Computed values

CsBa2GaTe4 (space group Pnma); r2SCAN+rVV10; mean atomic volume: 38.9 A^3/atom
Sr2HfO4 (space group P4_2/ncm); r²SCAN; electronic part of the relative permittivity (ε_el): 3.76; lowest Γ-point optical vibrational wavenumber: 44 cm-1; highest zone-centre vibrational frequency including the LO shift: 822 cm-1; average frequency ω_avg of the polar lattice vibrations: 193 cm-1
Ru2OsAl6 (space group C222); HSE06; mean atomic volume: 13.7 A^3/atom
ordered Ta0.5Nb0.5Mo (space group Fm-3m); r²SCAN; magnetization M: 0.00 μB per atom
LiMgPt (space group F-43m); r²SCAN; E_form: -0.44 eV per atom
LiGa2 (space group P63/mmc), compare: mixture; PBEsol; PBEsol equilibrium volume: 16.66 A^3/atom; PBEsol formation enthalpy ΔH_f at 0 K: -0.253 eV per atom
BaAg2SnTe4 (space group I222); r2SCAN+rVV10; modulus of rigidity (G): 12 GPa; E-modulus: 32 GPa
Mg2AlSbN4 (space group I-4); r²SCAN; mean atomic volume: 12.6 A^3/atom
SrSc2S4 (space group Pnma); r2SCAN+rVV10; theoretical density: 3.38 g/cc; E_compound − E_competing phases: -48 meV per atom; cohesive energy: 5.58 eV per atom
MoN2H2 (space group P63/mmc); an optimally tuned hybrid (PBE-based, with a spin-orbit correction); calculated E_g,dir − E_g,fund (OT hybrid functional): 0.00 eV
FeO(OH) (space group R3m), (01-15) facet; r2SCAN+rVV10; surface energy per unit area: 0.89 J/m^2; vs lab value: FeO(OH) (lepidocrocite (γ), Cmcm): mean surface energy = 0.62 J/m² (surface enthalpy, unhydrated surface)
Mg4Si6O6N6Te (space group P-43m); HSE06; calculated direct band gap: 4.49 eV
LiZn5Sn5VN12 (space group Pc), (010) surface; r²SCAN (remark: may be polar); surface energy per unit area: 1.51 J/m^2
ordered AuCd0.75Zn0.25 (space group P4/mmm); r²SCAN; B_0: 109 GPa
Ca4InO5 (space group I4/m); r2SCAN, from the optical spectrum; Drude plasma frequency: 2.22 eV
PtSn3O8 (space group Cmmm); HSE06; calculated direct band gap: 2.88 eV; calculated band gap in the presence of spin-orbit coupling: 2.95 eV; theoretical density: 8.04 g/cc; E_compound − E_competing phases: 6 meV per atom
OsIr3Al4 (space group P4/mmm), (100) surface; r²SCAN; surface energy per unit area: 3.07 J/m^2
Zr3Os4Al (space group R-3m), (10-10) facet; r²SCAN; work function φ: 3.85 eV
Cu2HgSnTe4 (space group I-42m), (001) facet; r²SCAN; surface energy per unit area: 0.29 J/m^2
DyGaTe (space group P-3m1); r²SCAN; phonon-limited resistivity at 300 K along the most conductive direction (r2SCAN): 69.34 μΩ-cm; ρ_max/ρ_min over crystal directions in r2SCAN: 7.04; resistivity due to phonon scattering at 77 K, calculated with Ziman's formula: 20.30 μΩ-cm; temperature coefficient of the phonon-limited resistivity at 300 K in r2SCAN: 0.346 % per K; Drude relaxation time at 300 K (r2SCAN): 12.1 fs; r2SCAN plasma frequency: 2.04 eV
CeMo2O8 (space group P-3m1); HSE06; calculated bandgap energy: 3.66 eV
Ti2Ta (space group I4/mmm); LDA; modulus of rigidity (G): 26 GPa; E-modulus: 73 GPa
BaFe2S3 (space group Pmc2_1); r²SCAN; calculated direct band gap: 1.14 eV
NbFeSb (space group F-43m), temperature: 300, bands: hse06, carriers: electrons, doping: 19; perturbation theory (r2SCAN); electronic contribution to the dielectric constant as entered in AMSET: 22.0